DFT results

1. Au4In3Sn3Sb2 (gold indium tin antimonide) (R3m), +0.5% (0001) biaxial strain: HSE average volume per atom 25.1 A^3/atom